DFT results

PBE+D3(BJ) predicts that a 2D sheet of Hf₂Se₃Te in Cm (1 layer thick) (remark: doubtful) has a vacuum work function of 4.84 eV.

SevenNet-0 (machine-learned potential) predicts that a nitrogen dopant on an oxygen site (next to 2 Ir and 1 Ru) in IrO₄Ru in Cmmm (-1.5% biaxial strain in the (100) plane ({110} in the parent tetragonal cell), 1/16 doping) has a substitution energy of 2.87 eV.

r2SCAN gives lanthanum orthoniobate in P2/c an average bond length from La to its 8 closest atoms of 2.505 angstrom.

r²SCAN+rVV10 predicts that B2 MoW(1 1 0) (17.8-Å-thick slab) has a N(E) within ~0.2 eV of EF of 0.581 states/eV per atom.

HSE03 gives the (100) surface of Ga3PAs2 in Imm2 (7.9 Å film) a calculated direct gap Eg,dir of 1.765 eV.

PBEsol gives CdHgSe₄Zn₂ in Pm a bulk modulus of 56 GPa.

PBEsol predicts that cobalt metal(0 0 1) in Fm3̄m (13.9-Å-thick slab) has a magnetic moment of 1.65 Bohr magnetons per atom.

rev-vdW-DF2 gives neutral antisite tellurium on the iridium sublattice (site 1 of 3) in Ir₃Se₄Te₄ in P1̄ (33-atom simulation cell) a N(E) within ~0.4 eV of EF of 0.368 states/eV per atom.

WC predicts that MgO₂Zn(112̄0) in P3m1 (9.8-Å-thick slab) (remark: doubtful: it includes the strain energy of another functional's geometry) has a surface formation energy of 1.21 J m-2.

PBE gives a ruthenium dopant on an iridium site in AlCu₆Ir in P4/mmm (1 out of 4) a N(E) within ~0.4 eV of EF of 0.383 states/eV per atom.

PET-OMAD-S (machine-learned potential) gives TaAs in I41md a mean atomic volume of 17.1 Å3/atom.

PBEsol predicts that the neutral carbon vacancy (site 5 of 5) in C₅MoSi₄ in P3m1 (40-atom simulation cell) (remark: doubtful: the average over energy may be far from the value at the Fermi level itself, and can even change the other way) has a N(E) within ~0.4 eV of EF of 0.262 states/eV per atom.

PBEsol predicts that As₂Hf₃S₃(101̄0) in P6̄2m (6.2-Å-thick slab) (remark: doubtful: the gap is so narrow that the bands may be crossed or inverted) has a calculated direct gap Eg,dir of 0.227 eV.

PET-OMAD-S (machine-learned potential) gives Al₆NbTi(0 1 0) in C2/m (3.8-Å-thick slab) a surface formation energy of 1.93 J m-2.

r2SCAN predicts that AlGa₂N₂P in Cm has a unit-cell parameter a of 17.66 angstrom, a unit cell dimension b of 3.386 angstrom, a lattice parameter c of 5.580 angstrom and a lattice angle β of the conventional cell of 90.33 degrees.

PBE predicts that HfZr in P6̄m2 has a N(E) within ~0.2 eV of EF of 0.906 states/eV per atom and a mean Fermi velocity ⟨vF⟩ of 3.164 10⁵ m/s.

SCAN gives α-quartz germanium oxide a calculated energy gap of 3.99 eV. When it is measured, the band gap is 6.6 eV (hexagonal, quartz type).

PBEsol predicts that Hf₂N₂O(1 0 0) in C2/m (4.4-Å-thick slab) has an electron affinity χ of 3.24 eV.

PBE predicts that the neutral nitrogen vacancy in InN₂Sc in R3̄m (28-atom simulation cell) has a mean outward displacement of first-shell atoms from the defect site of 0.021 angstrom and a maximum atomic displacement in the host lattice of 0.129 angstrom.

PET-OMat-S (machine-learned potential) gives Hf₂N₈Sn₃Zr in C2/m a mean atomic volume of 13.6 Å3/atom.

PBE gives a neutral O vacancy in Ba2MgReO6 in Fm-3m (30-atom cell) a net spin magnetic moment per cell of 4.988 Bohr magnetons and a largest atomic spin magnetic moment of 1.517 Bohr magnetons.

HSE06@PBE gives Zn2SSe in P3m1 a calculated direct gap Eg,dir of 2.391 eV.

PBE gives Pd substituting for Ni (6-fold site) in AuBe5-type ZrNi5 in F-43m (20% Pd) a unit-cell parameter a of 6.875 angstrom, a ⟨dNN⟩ (dopant site, 6-fold coordination) of 2.471 angstrom and a relative change in mean atomic volume of 7.667 %.

r2SCAN predicts that the (100) surface of In3PAsSb in Imm2 (8.7 Å film) has an average nearest-neighbor distance of 2.621 angstrom, a height difference between the highest and lowest nuclei in the film of 7.231 angstrom and a minimum interatomic distance of 2.531 angstrom.

PBEsol predicts that a film with its surfaces parallel to the (0001) planes of nickel (approx. thickness 10 Å, Au instead of the outermost Ni) has a vacuum work function of 5.08 eV.

PBEsol gives a tin dopant on a titanium site (site 2 of 2) in FeMnO₆Ti₂ in R3 (1 out of 8) (remark: not the ground state) a unit-cell parameter a of 5.104 angstrom, a lattice parameter c of 13.93 angstrom, a ⟨dNN⟩ (dopant site, 6-fold coordination) of 2.078 angstrom and a relative change in mean atomic volume of 1.854 %.

rSCAN gives a film with its surfaces parallel to the (0001) planes of silicon dioxide (approx. thickness 7 Å, Se instead of the outermost O) an IP of 6.80 eV.

r2SCAN predicts that a praseodymium dopant on a manganese site in MnO₃Zn in R32 (1 out of 8) (remark: doubtful: it includes the strain energy of another functional's geometry) has a substitution energy of -2.94 eV.

HSE06@PBE gives the (0001) surface of beta-Ge3N4 in P63/m (7.7 Å film) an IP of 6.82 eV.

PBEsol gives NbO₄V(1 0 0) in I4̄m2 (3.9-Å-thick slab) a surface formation energy of 0.64 J m-2.

HSE06@PBE predicts that monoclinic arsenic(III) telluride(1 0 0) (20.9-Å-thick slab) has a calculated energy gap of 0.86 eV. Experiment gives bulk As2Te3 (C2/m) a band gap of 1.0 eV (298 K).

LDA gives InLiO in P4/mmm (biaxially strained by -1.5% in the ordered crystal's own (001) plane) a N(E) within ~0.4 eV of EF of 0.165 states/eV per atom.